Calculated properties

r²SCAN run on intermetallic W2Ir9Pt [No. 123] finished: N(E) within ~0.4 eV of E_F = 0.609 states/eV per atom
HSE run on CaMnNiP2 [I-4m2], (100) surface, 3.8 Å film (remark: doubtful: it includes the strain energy of another functional's geometry) finished: surface formation energy = 0.60 J m⁻²